Simulation summary

## NbTi2C2N (space group I4mm, no. 107)
PET-OMat-S (machine-learned potential) results
frequency of the lowest Γ-point optical mode (negative values denote imaginary frequencies): 191.8 cm-1

## Ga2CaP2 (space group P63/mmc, no. 194), at 2 GPa
PET-OMAD-S (machine-learned potential) results
frequency of the lowest Γ-point optical mode (negative values denote imaginary frequencies): 56.74 cm-1

## gold monobromide, sheet, +2% biaxial strain in its plane
r2SCAN results
frequency of the lowest Γ-point optical mode (negative values denote imaginary frequencies): 33.31 cm-1

## cinnabar (mercuric sulfide)
PBE+D3(BJ) results
frequency of the lowest Γ-point optical mode (negative values denote imaginary frequencies): 33.90 cm-1

## 1T-hafnium(IV) selenide
rev-vdW-DF2 results
frequency of the lowest Γ-point optical mode (negative values denote imaginary frequencies): 94.88 cm-1

## Ag2HgI4 (space group I-4), +2.4% biaxial strain in the (001) plane
PBEsol results
frequency of the lowest Γ-point optical mode (negative values denote imaginary frequencies): 27.99 cm-1

## NbMgC2 (space group P4/mmm, no. 123)
PBEsol results
frequency of the lowest Γ-point optical mode (negative values denote imaginary frequencies): 82.01 cm-1

## rutile (titania)
PBEsol results
frequency of the lowest Γ-point optical mode (negative values denote imaginary frequencies): 89.42 cm-1

## Ga2TeSe (space group P63mc, no. 186)
r2SCAN+rVV10 results
frequency of the lowest Γ-point optical mode (negative values denote imaginary frequencies): 17.34 cm-1

## lonsdaleite (carbon)
PBE results
frequency of the lowest Γ-point optical mode (negative values denote imaginary frequencies): 526.5 cm-1

## AlCuTi2 (space group Pmmm, no. 47)
PET-OMat-S (machine-learned potential) results
frequency of the lowest Γ-point optical mode (negative values denote imaginary frequencies): 153.0 cm-1

## pearl ash (space group P63/mmc, no. 194), +3% uniaxial strain along [0001]
PBE results
frequency of the lowest Γ-point optical mode (negative values denote imaginary frequencies): 41.47 cm-1
mean high-frequency relative permittivity: 2.236
directionally averaged long-wavelength refractive index: 1.496
birefringence Δn (ne − no): -0.139
expt.: unstrained K2CO3 (phase not stated): refractive index = 1.531 (anisotropic crystal)

## Mg2FeH6 (space group Fm-3m)
PBE results
frequency of the lowest Γ-point optical mode (negative values denote imaginary frequencies): 208.0 cm-1

## InGaS2, sheet, +1% biaxial strain in its plane
PET-MAD-S 1.6 (machine-learned potential) results
frequency of the lowest Γ-point optical mode (negative values denote imaginary frequencies): 53.36 cm-1

## cubic perovskite NbCaO3
PBEsol results
frequency of the lowest Γ-point optical mode (negative values denote imaginary frequencies): -88.58 cm-1

## Na4HgAs2 (space group R-3m)
PBEsol results
frequency of the lowest Γ-point optical mode (negative values denote imaginary frequencies): 27.85 cm-1